{"compound": "amorphous Al2O3 with 7.2 OH groups/nm²", "system": "O atom (bonded to C and Si; accepting an H bond from O) of intact adsorbed SiPh(OMe)3, at a coverage of 0.45/nm²", "method": "r²SCAN+rVV10", "remark": "one small patch, and a learned potential made the glass; the surface is metastable, as it has a lower form", "bond length O-C [Å]": 1.44, "bond length O-Si [Å]": 1.64, "hydrogen-bond length from H to its acceptor (accepted from O) [Å]": 1.74, "height above the adsorbate-free surface's top heavy atom [Å]": 0.1}